First-principles data

IrCo2Ni (space group P-6m2) by WC (remark: doubtful: it includes the strain energy of another functional's geometry) → formation energy 0.1 eV/atom
ordered Hf₀.₃₇₅Zr₀.₃₇₅Ti₀.₂₅O₂ (space group C2) by MACE-MPA-0+D3(BJ) (machine-learned potential) → formation energy -3.6 eV/atom
BaPtIn (space group P-6m2) by RPBE (remark: doubtful: it includes the strain energy of another functional's geometry) → formation energy -0.6 eV/atom
Pd5Ge2Si3 (space group C2/m) by PBEsol → formation energy -0.4 eV/atom
HfSnPtSe6 (space group P3m1) by AM05 (remark: doubtful: it includes the strain energy of another functional's geometry) → formation energy -0.7 eV/atom
LuYAg₆ (space group R-3m) by r²SCAN (remark: doubtful: it includes the strain energy of another functional's geometry) → formation energy -0.2 eV/atom
Ga₃As₂Bi (space group I-4m2) by r²SCAN → formation energy -0.3 eV/atom
TaNbO5 (space group Pmm2) by PBEsol → formation energy -2.8 eV/atom